According to HSE06, the oxygen vacancy with an added chlorine atom near the interface of orthorhombic Hf₀.₅Zr₀.₅O₂(100) deposited on amorphous SiO₂ (in orthorhombic Hf₀.₅Zr₀.₅O₂, 0.7 Å from interface 1) (remark: one site in one model; a lower state of another sort isn't counted; not checked against measurements) has a binding energy (positive if bound) relative to a free Cl atom (Fermi level at the VBM of orthorhombic Hf0.5Zr0.5O2) of -1.28 eV and a binding energy (positive if bound) relative to a free Cl atom (Fermi level at mid-gap of orthorhombic Hf0.5Zr0.5O2) of 1.50 eV.
At the DD-RSH-CAM level, Bi on Ce's site in ceria (CeO2) (Fm-3m) (remark: a charge may not be stable; this method missed its lab check on levels) shows an emission width at 300 K (electron capture at charge 0) of 0.64 eV.
According to r²SCAN on HSE06 geometries, a pair made of oxygen-site sulfur and hafnium-site titanium in monoclinic hafnium oxide (P2₁/c) (charge +1, spin 1/2, on the O site with 3 Hf at a mean 2.08 Å, about C1 symmetry, nucleus: O with 3 Hf at 2.12 to 2.24 Å and 1 Ti at 2.45 Å, 2.72 Å from the atom with the most spin) (remark: this charge is never the stable one) has a quadrupole coupling eQVzz/h of ¹⁷O of 0.50 MHz and a net spin on the atom (in its Voronoi cell) of 0.030 electrons.
According to HSE06 band edges on the r²SCAN+rVV10 line-up, a shorted capacitor of polar (Pca21) Hf0.5Zr0.5O2 (111) between Pt(111) electrodes (6 cation planes thick, ordered alloy, fcc Pt strained to fit the film, abrupt single-domain model, polarization counted from cubic fluorite, with 1/2 O removed and 1/2 N added for each outermost cation at its top interface, polarized toward the top interface) (remark: this method missed its lab check; an electrode reconstructed) has an electron barrier (interface that the polarization points away from) of 2.79 eV, an electron barrier (interface that the polarization points toward) of 2.60 eV, a hole barrier (interface that the polarization points away from) of 2.96 eV and a hole barrier (interface that the polarization points toward) of 3.15 eV.
According to HSE06, aluminum-site iridium in aluminum nitride (M_tot = 2 μ_B at q = 0, M_tot = 3 μ_B at q = -1) (remark: such values missed their lab check) has a relaxation energy (charge 0, from the geometry of charge -1) of 0.92 eV, a Huang Rhys factor (charge 0, from the geometry of charge -1) of 46, an effective phonon energy (charge 0, along the 0/-1 configuration coordinate) of 16 meV, a relaxation energy (charge -1, from the geometry of charge 0) of 1.03 eV, a Huang Rhys factor (charge -1, from the geometry of charge 0) of 48 and an effective phonon energy (charge -1, along the 0/-1 configuration coordinate) of 18 meV.
According to HSE06, zinc-site rhenium in zinc oxide (charge +2, spin 3/2, about Cs symmetry, nucleus: Zn with 4 O at 1.92 to 2.09 Å, 3.06 Å from the atom with the most spin, mean of 2 alike) has a quadrupole coupling eQVzz/h of ⁶⁷Zn of 30.4 MHz, a field-gradient asymmetry η of 0.27, a net spin on the atom (in its Voronoi cell) of 0.008 electrons, a net s spin on the atom (in its PAW sphere) of 0.005 electrons, a net p spin on the atom (in its PAW sphere) of 0.001 electrons and a net d spin on the atom (in its PAW sphere) of 0.002 electrons.
According to PBE0-D3(BJ)/SMD//B3LYP-D4, aqueous HF/H₃PO₄ etching of the B–O bond of B(OH)F-OSi(OH)₃ (borosilicate glass cluster model) (3 additional explicit water molecules, 1 M preassociated etchant, associative pathway) (remark: this method missed its lab check; no saddle was found, so a constrained structure stands in for it) has a Gibbs energy of the third transition state relative to the separated reactants (B-O breaks and 2 H transfers, 25 °C) of 25.8 kJ/mol.
According to r²SCAN with HSE06 band edges, Bi on B's site in zinc-blende BP (F-43m) (remark: a further charge may be stable) has a highest stable charge of 2 e and a lowest stable charge of 0.00 e.
At the r²SCAN + transition-state theory level, low-density a-InGaZnO₄ (5.53 g/cm³) with interstitial H (sample #4, 168 atoms) (remark: a learned potential made the glass; the activation energy is too high, to judge by measurements; corrected for the glass's own relaxation) shows a log10 of the defect's diffusivity in cm²/s (at 100 °C, Fermi level at the conduction band minimum, with trapping at charge -1) of -18.6, a log10 of the defect's diffusivity in cm²/s (at 200 °C, Fermi level at the conduction band minimum, with trapping at charge -1) of -15.0, a log10 of the defect's diffusivity in cm²/s (at 300 °C, Fermi level at the conduction band minimum, with trapping at charge -1) of -12.7 and a log10 of the defect's diffusivity in cm²/s (at 400 °C, Fermi level at the conduction band minimum, with trapping at charge -1) of -11.1.
At the rev-vdW-DF2 level, the transition state for N penetration into the Ru(10-11) surface (N adlayer at 10.6 atoms nm⁻², 7 per cell, its weakest-bound atom between the most stable site no deeper than 2.15 Å and the most stable site 2.15–4.3 Å deep, other adatoms left on the surface) shows a vibrational frequency of N in the fixed host (lower of two modes across the path) of 756 cm⁻¹ and a vibrational frequency of N in the fixed host (higher of two modes across the path) of 768 cm⁻¹.
At the HSE06 ΔSCF on r²SCAN+rVV10 geometries level, an N atom (in C7H14HfN3; bonded to H, N and Hf; accepting an H bond from O, donating an H bond to O) of the adsorbed product of the step O-Hf(C5H5)(NMe2)2* + N2H4 → O-Hf(C5H5)(NMe2)(NHNH2)* + HNMe2 (earlier: HfCp(NMe2)3 binds at O-H and loses NMe2 as HNMe2) on (101) face of alpha-cristobalite SiO₂ carrying 4.9 hydroxyls per square nanometre as single silanols (θ = 0.61 nm⁻²) (remark: its lab check passed, but had no case like this; the product may have lower forms) shows a core-level N 1s binding energy (from the vacuum level of the adsorbate-free surface, calibrated to one measured line) of 404.62 eV.
According to PBEsol, Pb_Al at the fcc Al Σ9 (221)[1-10] symmetric tilt grain boundary (0.48 nm² of boundary per Pb atom, tensile test along the boundary normal at T = 0 K, in-plane lattice constants held fixed, 80-site bicrystal, shortest in-plane dimension 5.6 Å, boundary separation 14 Å) (remark: not checked against measurements; a rearranged structure's, as it gave way in part first, so it may depend much on the loading steps; usually a few % past an instability) has an ideal tensile strength (the highest normal stress) of 9.0 GPa.